{"formula": "LuScSe2O6F2", "sg": "Pm, #6", "xc": "LC-ωPBE", "mean atomic volume [A^3/atom]": 15.2}